Computed values

Co1 Fe14 Ni1 (I4/mmm) / DFT-PBEsol / volume 11.0 Å³ per atom